| Formula | Symmetry | Case | Method | min. optical phonon freq. at Γ (imag. as negative) [1/cm] |
|---|---|---|---|---|
| CN6O | Pnma | pressurized to 2 GPa | rVV10 | 36.37 |